Computed values

Q: What does RPBE//rev-vdW-DF2 give for the reaction Rh(EtCp)(chd)* → Rh(cyclo[CH2CHCHCHCHCH])(EtCp)* + H* on Rh(211) precovered with 11.2 H per nm² (1.78 nm² cell, chd: 1,3-cyclohexadiene) (remark: the barrier may be far too high, as the path may not begin at the reactant's lowest pose; only an estimate, as no saddle converged; it binds differently on the clean surface; further bonds break past the saddle)?
A: The difference in gas-referenced transition-state energy between the covered and clean surfaces (covered − clean) is 1.37 eV.

Q: What does rev-vdW-DF2 give for Ni(CH₂CHCH₂)₂* → Ni(CH₂CHCH₂)(CH₂CCH₂)* + H* on the Ni-terminated (100) surface of δ-Ni₂Si (b < a < c setting) with 6.7 CH₃/nm² preadsorbed (1.05 nm² of surface per periodic cell) (remark: this method missed its lab check on clean surfaces' barriers; the layer rearranges into a higher form than its reference, and a lower one may exist; it binds differently on the clean surface)?
A: The difference in gas-referenced transition-state energy between the covered and clean surfaces (covered − clean) is 2.75 eV.

Task: estimate the r2SCAN+rVV10//rev-vdW-DF2 result for the reaction (CH3)2NNH2* → N(CH3)2* + NH2* on Ru(0001) precovered with 1.3 hfac per nm² (1.59 nm² cell, hfac: hexafluoroacetylacetonate) (remark: the same calculation in rev-vdW-DF2 missed its lab check on clean surfaces' barriers; the clean surface's cell may differ in width).
Answer: difference in gas-referenced transition-state energy between the covered and clean surfaces (covered − clean) -0.41 eV

Q: What does RPBE//rev-vdW-DF2 give for the reaction NH3* → NH2* + H* on Mo(110) precovered with 1.7 acac per nm² (1.75 nm² cell, acac: acetylacetonate) (remark: the search may have missed a lower arrangement of the layer; the clean surface's cell may differ in width)?
A: The difference in gas-referenced transition-state energy between the covered and clean surfaces (covered − clean) is 0.29 eV.

Q: What does optB88-vdW//rev-vdW-DF2 give for the reaction SiH3N(CH3)2* → N(CH3)2* + SiH3* on Si-terminated tetragonal WSi2(112) precovered with 6.4 Br per nm² (1.24 nm² cell) (remark: the same calculation in rev-vdW-DF2 missed its lab check on clean surfaces' barriers; the layer has a lower arrangement that the search missed; the surface itself rearranges; it binds differently on the clean surface)?
A: The difference in gas-referenced transition-state energy between the covered and clean surfaces (covered − clean) is 2.13 eV.

Task: estimate the r2SCAN+rVV10//rev-vdW-DF2 result for CH₃CH(CH₃)OH* dissociation to CH₃C(CH₃)OH* and H* on Ir(111) with 1.9 preadsorbed methylcyclopentadienyl groups per nm² (1.61 nm² of surface per periodic cell) (remark: the same calculation in rev-vdW-DF2 missed its lab check on clean surfaces' barriers; it binds differently on the clean surface; the clean surface's cell may differ in width).
Answer: difference in gas-referenced transition-state energy between the covered and clean surfaces (covered − clean) 0.15 eV

Q: What does RPBE//rev-vdW-DF2 give for the reaction Al(N(CH3)2)3* → Al(N(CH3)2)2* + N(CH3)2* on Al/Ni-terminated NiAl(110) precovered with 3.0 (EtCp) per nm² (1.64 nm² of surface per periodic cell) (remark: the layer rearranges into a higher form than its reference, and a lower one may exist; it binds differently on the clean surface)?
A: The difference in gas-referenced transition-state energy between the covered and clean surfaces (covered − clean) is 4.12 eV.

Task: estimate the rev-vdW-DF2 result for H elimination from adsorbed SiH₃Cl to adsorbed SiH₂Cl on Si-terminated CoSi₂(111) carrying 3.4 EtCp/nm² (1.49 nm² of surface per periodic cell) (remark: this method missed its lab check on clean surfaces' barriers; the layer has a lower arrangement that the search missed; the clean surface's cell may differ in width; DFT didn't follow the whole path; the clean surface's value is doubtful; it binds differently on the clean surface).
Answer: difference in gas-referenced transition-state energy between the covered and clean surfaces (covered − clean) 0.92 eV

Task: estimate the r2SCAN+rVV10//rev-vdW-DF2 result for the reaction Cu(hfac)(vtms)* → Cu(hfac)* + vtms* on Al-terminated θ-CuAl2(001) precovered with 1.6 CH3CH(CH2)CH3 per nm² (1.83 nm² cell, hfac: hexafluoroacetylacetonate, vtms: vinyltrimethylsilane, SiC5H12) (remark: the same calculation in rev-vdW-DF2 missed its lab check on clean surfaces' barriers; the layer has a lower arrangement that the search missed; the barrier may be too high, as the path starts above the reactants' lowest state; the saddle has no imaginary mode on a rigid slab; the layer rearranges into a lower form than its reference; the clean surface's value is doubtful).
Answer: difference in gas-referenced transition-state energy between the covered and clean surfaces (covered − clean) -0.31 eV

Task: estimate the optB88-vdW//rev-vdW-DF2 result for AlH(CH₃)₂* → AlH(CH₃)* + CH₃* on Al/Ir-terminated IrAl(110) with 15.6 Ir/nm² preadsorbed (1.02 nm² of surface per periodic cell) (remark: the same calculation in rev-vdW-DF2 missed its lab check on clean surfaces' barriers; the clean surface was searched harder than the layer; the clean surface's value is doubtful; further bonds break past the saddle).
Answer: difference in gas-referenced transition-state energy between the covered and clean surfaces (covered − clean) -0.49 eV

Q: What does rev-vdW-DF2 give for SiHCl₃(ad) → SiHCl₂(ad) + Cl(ad) on RuSi(110) (CsCl prototype, Ru/Si-terminated) with TMM precoverage 2.1 nm⁻² (0.97 nm² cell, tmm: trimethylenemethane) (remark: this method missed its lab check on clean surfaces' barriers; the clean surface's value is doubtful)?
A: The difference in gas-referenced transition-state energy between the covered and clean surfaces (covered − clean) is -0.09 eV.

Task: estimate the optB88-vdW//rev-vdW-DF2 result for dissociation of adsorbed TaF₅ into TaF₄* and F* on Si-terminated TaSi₂(101̄2) bearing 6.5 CH₃ per nm² (1.53 nm² of surface per periodic cell) (remark: the same calculation in rev-vdW-DF2 missed its lab check on clean surfaces' barriers; the surface itself rearranges; the layer rearranges into a higher form than its reference, and a lower one may exist; getting through the layer probably has a higher barrier; it binds differently on the clean surface).
Answer: difference in gas-referenced transition-state energy between the covered and clean surfaces (covered − clean) 0.42 eV

Task: estimate the r2SCAN+rVV10//rev-vdW-DF2 result for the reaction NiCp(NO)* → Ni(cyclo[CCHCHCHCH])(NO)* + H* on Si-terminated NiSi2(111) precovered with 2.6 N(CH3)2 per nm² (1.15 nm² of surface per periodic cell) (remark: the same calculation in rev-vdW-DF2 missed its lab check on clean surfaces' barriers; the barrier may be too low, as DFT didn't follow the whole path; it binds differently on the clean surface).
Answer: difference in gas-referenced transition-state energy between the covered and clean surfaces (covered − clean) 0.39 eV

Q: What does RPBE//rev-vdW-DF2 give for the reaction Al(CH3)2Cl* → Al(CH3)Cl* + CH3* on Al-terminated γ-TiAl(110) precovered with 17.5 F per nm² (1.37 nm² of surface per periodic cell) (remark: the layer has a lower arrangement that the search missed; the barrier may be too high, as the path starts above the reactants' lowest state; the surface itself rearranges; the search may have missed a lower arrangement of the layer; may include a further rebuilding of the surface; DFT didn't follow the whole path; it binds differently on the clean surface)?
A: The difference in gas-referenced transition-state energy between the covered and clean surfaces (covered − clean) is 0.91 eV.

Task: estimate the RPBE//rev-vdW-DF2 result for the reaction Si2Cl6* → SiCl2SiCl3* + Cl* on Co/Si-terminated CoSi(100) precovered with 1.9 (Cp) per nm² (1.56 nm² cell) (remark: the clean surface's value is doubtful; the clean surface's cell may differ in width).
Answer: difference in gas-referenced transition-state energy between the covered and clean surfaces (covered − clean) -0.05 eV

Q: What does rev-vdW-DF2 give for the reaction Ti(N(CH3)2)2Cl2* → Ti(CH3NCH2)(N(CH3)2)Cl2* + H* on Al-terminated Al3Ti(110) precovered with 5.0 C2H5 per nm² (1.4 nm² of surface per periodic cell) (remark: this method missed its lab check on clean surfaces' barriers; the barrier may be too high, as the path starts above the reactants' lowest state; the program warned about an electronic state; the layer rearranges into a higher form than its reference, and a lower one may exist; it binds differently on the clean surface)?
A: The difference in gas-referenced transition-state energy between the covered and clean surfaces (covered − clean) is 2.24 eV.

Task: estimate the optB88-vdW//rev-vdW-DF2 result for the TaCl* → Ta* + Cl* step on Al-terminated Al₃Ta(110) carrying a preadsorbed aluminum density of 17.2 per nm² (1.4 nm² of surface per periodic cell) (remark: the same calculation in rev-vdW-DF2 missed its lab check on clean surfaces' barriers; a lower path, on which other bonds change too, may exist).
Answer: difference in gas-referenced transition-state energy between the covered and clean surfaces (covered − clean) 0.11 eV

Q: What does rev-vdW-DF2 give for the reaction SiH3CH3* → SiH2CH3* + H* on Si-terminated PtSi(011) (axes b < a < c) precovered with 5.1 F per nm² (1.58 nm² cell) (remark: this method missed its lab check on clean surfaces' barriers; it binds differently on the clean surface)?
A: The difference in gas-referenced transition-state energy between the covered and clean surfaces (covered − clean) is -0.08 eV.

Q: What does rev-vdW-DF2 give for the reaction Mo(CH3NCH2)(N(CH3)2)* → Mo(N(CH3)2)* + CH3NCH2* on Si-terminated Mo3Si(110) precovered with 14.8 Si per nm² (1.35 nm² of surface per periodic cell) (remark: this method missed its lab check on clean surfaces' barriers; the layer has a lower arrangement that the search missed; the saddle has no imaginary mode on a rigid slab)?
A: The difference in gas-referenced transition-state energy between the covered and clean surfaces (covered − clean) is -0.20 eV.

Q: What does RPBE//rev-vdW-DF2 give for the reaction Ni(tmeda)Cl2* → Ni(CH3N(CH2)CH2CH2N(CH3)CH3)Cl2* + H* on Ni/Si-terminated NiSi(111) precovered with 2.6 N(CH3)2 per nm² (1.54 nm² cell, tmeda: tetramethylethylenediamine) (remark: the barrier may be too low, as DFT didn't follow the whole path; may be bound too weakly, as this method favours another spin; it binds differently on the clean surface)?
A: The difference in gas-referenced transition-state energy between the covered and clean surfaces (covered − clean) is 1.52 eV.